DFT results

HSE06 gives Si on B's site next to a vacancy of N in BN (F-43m) (charge +1, spin 1/2, about Cs symmetry, nucleus: B with 4 N at 1.54 to 1.57 Å, 2.54 Å from the atom with the most spin, mean of 2 alike) (remark: in a test radical the isotropic part was over 25% off the all-electron value) an isotropic ¹¹B hyperfine coupling a of 5.42 MHz and an axial ¹¹B hyperfine coupling b (A∥ = a + 2b) of 0.88 MHz.